Simulation summary

Calculations on ordered Hf0.75Ti0.25Sb0.5P0.5 (P3m1) with DFT (r2SCAN) yield a modulus of rigidity (G) of 74.8 GPa, an E of 187 GPa, a Poisson coefficient of 0.25, a calculated density of 9.26 g cm⁻³, a hydrostatic bulk modulus of 125 GPa and a universal anisotropy index A^U of 0.76.